First-principles data

With r2SCAN+rVV10, we obtain for aluminum monoselenide [P6_3mc] a m* of holes parallel to the (001) plane of 3.1 m_0 and a c-axis hole mass m_h,c of 0.21 m_0.
With r2SCAN+rVV10, we obtain for BaAg2GeSe3S [P1] an effective hole mass along a direction tilted 12° from the normal to the a–b plane of 0.33 m_0, an effective mass of holes at an angle of 14° to [1−10] of 0.36 m_0 and an effective mass of holes at an angle of 9° to [110] of 0.67 m_0.